| compound | symmetry | method | remark | result |
|---|---|---|---|---|
| FNa<sub>2</sub>SbSr | P4/mmm | DFT-PBEsol | doubtful | average high-frequency dielectric constant 10.33; static refractive index n(0) averaged over directions 3.215 |
| Ir<sub>4</sub>P<sub>4</sub>S<sub>3</sub>Te | R3 | DFT-PBEsol | - | average high-frequency dielectric constant 15.64; static refractive index n(0) averaged over directions 3.955 |
| NaCa2PO | P4/mmm | DFT-PBEsol | doubtful | average high-frequency dielectric constant 7.495; static refractive index n(0) averaged over directions 2.738 |
| K<sub>2</sub>MgS<sub>4</sub>Si | I-42m | r2SCAN+D3(BJ)-ATM | - | average high-frequency dielectric constant 3.854; static refractive index n(0) averaged over directions 1.963; optical anisotropy Δn (n<sub>e</sub> − n<sub>o</sub>) 0.095 |